bare (0001) β-Si<sub>3</sub>N<sub>4</sub>, surface N atom (bonded to 3 Si; 0.4 Å below the adsorbate-free surface's top heavy atom; N-Si 1.72 to 1.87 Å) beside reacted MoF6 (split into F3Mo (on N) and 3 × F (on Si)), coverage 0.67 per nm² | r²SCAN on r²SCAN+rVV10 geometries (remark: the surface is metastable, as it has a lower form; other products may be lower) | net Bader charge of the nitrogen atom in the ground state -2.24 e | final-state Bader charge of N, including the core-hole charge -1.69 e
wurtzite GaN, In<sub>Ga</sub>-Al<sub>Ga</sub>, charge 0 | DFT-r2SCAN | Bader charge of one N atom 3.6 Å from the defect center -1.62 e | Ga Bader charge averaged over 4 atoms located 4.2 Å from the center of the defect 1.61 e | Bader charge of one Ga atom 4.8 Å from the defect center 1.61 e
V<sub>2</sub>AlC [P6<sub>3</sub>/mmc, No. 194], N diffusing interstitially, at the highest saddle for diffusion in three dimensions, N next to 6 V, host C displaced off the lattice sites | DFT-r2SCAN | Bader charge on N -1.69 e | nitrogen atomic volume V from Bader partitioning 9.4 Å^3
Ta(110) (clean surface), N atom (bonded to 5 Ta of the surface) of adsorbed atomic N, coverage 0.81 per nm² | r²SCAN on r²SCAN+rVV10 geometries | net Bader charge of the nitrogen atom in the ground state -1.68 e | final-state Bader charge of N, including the core-hole charge -1.39 e | Bader electrons gained by the adsorbate upon core-hole creation (overestimates the charge transfer) 0.72
TaN(001)–amorphous HfO<sub>2</sub>–TaN(001) junction with O added at an areal density of 4.8 nm⁻², N atom (bonded to 5 Ta at 2.18 to 2.29 Å; 3.2 Å from the defect's centre; in the electrode's outer plane) at N on O's site (2.1 Å into the amorphous HfO2 from the electrode's outer plane) in a stack | DFT-r2SCAN (remark: one small model of the interface; the stack has a lower, rebuilt form; includes a wider rearrangement of the stack) | ground-state net Bader charge on the nitrogen atom -1.78 e
AlN [F-43m, No. 216] | DFT-r2SCAN | QTAIM atomic charge of N surrounded by 4 Al -2.40 e | QTAIM atomic charge of Al surrounded by 4 N 2.40 e
4H-SiC, N<sub>C</sub>-Mg<sub>Si</sub>, 4H polytype, charge -1, on the Si site with 4 C at 1.88 to 1.89 Å and the C site with 4 Si at 1.88 to 1.90 Å, atom: N with 3 Si at 1.82 Å and 1 Mg at 2.09 Å, part of the defect | DFT-r2SCAN | net Bader charge on N in the ground state -2.32 e
Ag [Fm-3m, No. 225], N<sub>i</sub> defect, most stable site, N next to 6 Ag | DFT-r2SCAN | Bader charge on N -1.00 e | nitrogen atomic volume V from Bader partitioning 9.7 Å^3
h-BN, Be<sub>B</sub> defect, at the measured lattice, charge -1 | DFT-r2SCAN | N Bader charge averaged over 3 atoms located 1.6 Å from the center of the defect -2.25 e | B Bader charge averaged over 6 atoms located 2.5 Å from the center of the defect 2.22 e | N Bader charge averaged over 3 atoms located 2.9 Å from the center of the defect -2.22 e | N Bader charge averaged over 2 atoms located 3.3 Å from the center of the defect -2.22 e | Bader charge of one B atom 3.6 Å from the defect center 2.22 e
bare rutile-phase SnO<sub>2</sub> (110) substrate, N atom (in C9H17HfN2; bonded to 2 C and Hf; N-C 1.45 to 1.46 Å, N-Hf 2.04 Å) of reacted HfCp(NMe2)3 (split into C9H17HfN2 (on O) and C2H6N (on Sn)), coverage 0.78 per nm² | r²SCAN on r²SCAN+rVV10 geometries (remark: other products may be lower) | net Bader charge of the nitrogen atom in the ground state -1.27 e | final-state Bader charge of N, including the core-hole charge -1.20 e | Bader electrons gained by the adsorbate upon core-hole creation (overestimates the charge transfer) 0.25
α-cristobalite-type SiO<sub>2</sub>(101) with a surface NH<sub>2</sub> concentration of 4.9 × 10¹⁸ m⁻², surface N atom (bonded to H and Si, and to Al of the adsorbate; 0.1 Å below the adsorbate-free surface's top heavy atom) beside the adsorbed product of the step N-H* + AlMe2(OiPr) → N-AlMe(OiPr)* + CH4, coverage 0.61 per nm² | r²SCAN on r²SCAN+rVV10 geometries (remark: one of several forms of this termination; the surface is metastable, as it has a lower form; the product may have lower forms) | net Bader charge of the nitrogen atom in the ground state -1.95 e | final-state Bader charge of N, including the core-hole charge -1.51 e